Computed values

Within vdW-DF3-opt2, SrAg [R-3m] is found to have a mean density of states in a window of roughly ±0.2 eV centred on E_F of 0.593 states/eV per atom and a mean Fermi velocity ⟨v_F⟩ of 5.138 10⁵ m/s.
Within AM05, yttrium disilicide [P6/mmm] is found to have a mean density of states in a window of roughly ±0.2 eV centred on E_F of 0.579 states/eV per atom and a mean Fermi velocity ⟨v_F⟩ of 7.015 10⁵ m/s.
Zn2Ni3In [R-3m] was studied in r2SCAN+rVV10, where its mean density of states in a window of roughly ±0.2 eV centred on E_F equals 0.818 states/eV per atom.
MgZr4Cu [P4/mmm] was studied in r2SCAN meta-GGA, where its mean density of states in a window of roughly ±0.2 eV centred on E_F equals 0.717 states/eV per atom, its directionally averaged bare plasma frequency equals 2.847 eV, its ω_p (basal plane) equals 3.216 eV, its intraband plasma frequency ω_p (E ∥ c) equals 1.905 eV, its directionally averaged resistivity–mean free path product equals 21.82 10⁻¹⁶ Ω m² and its basal-plane ρλ equals 17.12 10⁻¹⁶ Ω m².
ScIrRh6 [Fm-3m] was studied in v2-sregTM, where its mean density of states in a window of roughly ±0.2 eV centred on E_F equals 0.902 states/eV per atom.
Within SOGGA, Ti3In [P4/mmm] is found to have a mean density of states in a window of roughly ±0.2 eV centred on E_F of 1.662 states/eV per atom and a mean Fermi velocity ⟨v_F⟩ of 1.947 10⁵ m/s.
Zr3S3Se2Te [P3m1] was studied in HSE06+D3(BJ), where its mean density of states in a window of roughly ±0.2 eV centred on E_F equals 0.150 states/eV per atom, its Voigt–Reuss–Hill shear modulus equals 29.91 GPa, its polycrystalline Young's modulus (Hill) equals 72.75 GPa, its elastic tensor component C11 equals 121.9 GPa, its elastic tensor component C12 equals 23.40 GPa and its elastic tensor component C13 equals 14.48 GPa.
RhCuAl6 [Fm-3m] was studied in HSE06 hybrid DFT (remark: doubtful), where its mean density of states in a window of roughly ±0.2 eV centred on E_F equals 0.397 states/eV per atom.
Within HSE12s, SrZnSi [P63/mmc] is found to have a mean density of states in a window of roughly ±0.2 eV centred on E_F of 0.118 states/eV per atom.
Within HSE06+D3(BJ), TiSSe [P3m1] is found to have a mean density of states in a window of roughly ±0.2 eV centred on E_F of 0.112 states/eV per atom.
Within LDA (VWN), Cu2In [R3m] (using the Ag2In cell parameters) is found to have a mean density of states in a window of roughly ±0.2 eV centred on E_F of 0.382 states/eV per atom.
Measurements on Cu3AsSe4 (I-42m) find a shear modulus of 25.2 GPa (298 K, ultrasound) and a Young's modulus of 70 GPa (298 K). Cu3AsSe4 [P-43m] was studied in DFT (PBEsol), where its mean density of states in a window of roughly ±0.2 eV centred on E_F equals 0.402 states/eV per atom, its Voigt–Reuss–Hill shear modulus equals 17.77 GPa, its polycrystalline Young's modulus (Hill) equals 49.40 GPa, its elastic tensor component C11 equals 90.35 GPa, its elastic tensor component C12 equals 67.31 GPa and its elastic tensor component C44 equals 23.75 GPa.
Within DFT-LDA, TaAlW6 [P4/mmm] (remark: doubtful) is found to have a mean density of states in a window of roughly ±0.2 eV centred on E_F of 0.752 states/eV per atom.
Ti2RhN [R-3m] was studied in DFT (PBEsol), where its mean density of states in a window of roughly ±0.2 eV centred on E_F equals 0.799 states/eV per atom, its mean Fermi velocity ⟨v_F⟩ equals 3.013 10⁵ m/s, its directionally averaged bare plasma frequency equals 4.509 eV, its ω_p (basal plane) equals 5.071 eV, its intraband plasma frequency ω_p (E ∥ c) equals 3.095 eV and its directionally averaged resistivity–mean free path product equals 8.567 10⁻¹⁶ Ω m².
RuNiCuGa [F-43m] was studied in r2SCAN meta-GGA, where its mean density of states in a window of roughly ±0.2 eV centred on E_F equals 0.962 states/eV per atom, its mean Fermi velocity ⟨v_F⟩ equals 3.059 10⁵ m/s, its directionally averaged bare plasma frequency equals 5.054 eV and its directionally averaged resistivity–mean free path product equals 7.050 10⁻¹⁶ Ω m².
MnIn [P6/mmm] (+1% uniaxial strain along [11-20]) was studied in DFT-LDA, where its mean density of states in a window of roughly ±0.2 eV centred on E_F equals 1.238 states/eV per atom, its spin polarisation in the vicinity of the Fermi level equals -56.69 % and its highest spin moment of any atom equals 3.240 μ_B.
Pt2CuZn [Pmmm] was studied in DFT (PBEsol), where its mean density of states in a window of roughly ±0.2 eV centred on E_F equals 0.361 states/eV per atom, its mean Fermi velocity ⟨v_F⟩ equals 6.969 10⁵ m/s, its Voigt–Reuss–Hill shear modulus equals 68.58 GPa, its polycrystalline Young's modulus (Hill) equals 185.9 GPa, its directionally averaged bare plasma frequency equals 6.763 eV and its directionally averaged resistivity–mean free path product equals 9.229 10⁻¹⁶ Ω m².
titanium ditelluride [P63/mmc] was studied in vdW-DF3-opt2, where its mean density of states in a window of roughly ±0.2 eV centred on E_F equals 0.797 states/eV per atom.
Within r2SCAN+D3(BJ)-ATM, ZrNbSn [I4/mmm] is found to have a mean density of states in a window of roughly ±0.2 eV centred on E_F of 0.520 states/eV per atom.
Within PBEsol+SOC, IrAg3 [Cmmm] is found to have a mean density of states in a window of roughly ±0.2 eV centred on E_F of 0.643 states/eV per atom and a mean Fermi velocity ⟨v_F⟩ of 3.769 10⁵ m/s.
Ta2TiB6 [P6/mmm] was studied in SCAN, where its mean density of states in a window of roughly ±0.2 eV centred on E_F equals 0.242 states/eV per atom.
Within optB88-vdW, YTiGe [P4/nmm] is found to have a mean density of states in a window of roughly ±0.2 eV centred on E_F of 1.057 states/eV per atom.
MgTiCuPt [F-43m] was studied in DFT-LDA, where its mean density of states in a window of roughly ±0.2 eV centred on E_F equals 0.811 states/eV per atom and its mean Fermi velocity ⟨v_F⟩ equals 3.103 10⁵ m/s.
Zr2AgAs4 [P-4m2] was studied in HSE12s+SOC, where its mean density of states in a window of roughly ±0.2 eV centred on E_F equals 0.153 states/eV per atom.